r2SCAN meta-GGA run on trigonal Hf6GaAs2 [P3, No. 143] finished: V/N = 19.2 Å³ per atom